Task: estimate the DFT-LDA result for Zn2SSe [P-4m2] (-1% (001) biaxial strain).
Answer: energy relative to the unstrained cell 1.395 meV/atom and mean in-plane stress, positive in tension -0.975 GPa

Q: What does MACE-MPA-0 (machine-learned potential) give for RuWO5 [Amm2] (strained +3.38% in shear between [010] and [001])?
A: The energy relative to the unstrained cell is 0.941 meV/atom and the shear stress is 0.610 GPa.

Task: estimate the PET-MAD-S 1.6 (machine-learned potential) result for Ti3MoSi3Ge [Pm] (uniaxial strain ε = -3% along [100]).
Answer: energy relative to the unstrained cell 3.780 meV/atom and uniaxial stress, positive in tension -3.077 GPa

Q: What does r²SCAN give for LuF3 [P-3m1] (uniaxial strain ε = -3.6% along [0001])?
A: The energy relative to the unstrained cell is 20.27 meV/atom and the uniaxial stress, positive in tension is -13.84 GPa.

Task: estimate the PET-MAD-S 1.6 (machine-learned potential) result for scheelite SrWO4 [I41/a] (+3.6% uniaxial strain along [001], other dimensions held).
Answer: energy relative to the unstrained cell 5.877 meV/atom and uniaxial stress, positive in tension 3.471 GPa

Q: What does PBE+rVV10L give for zinc-blende SiGe [F-43m] (+1.2% biaxial strain in the (110) plane)?
A: The energy relative to the unstrained cell is 3.381 meV/atom and the mean in-plane stress, positive in tension is 2.050 GPa.

Q: What does PET-OMAD-S (machine-learned potential) give for Ag3In3SnSb [Pm] (+1.2% (010) biaxial strain)?
A: The energy relative to the unstrained cell is 0.868 meV/atom and the mean in-plane stress, positive in tension is 0.493 GPa.

Q: What does SevenNet-l3i5 (machine-learned potential) give for TaNbN2 [P321] (+0.75% uniaxial strain along [1-100])?
A: The energy relative to the unstrained cell is 0.496 meV/atom and the uniaxial stress, positive in tension is 1.840 GPa.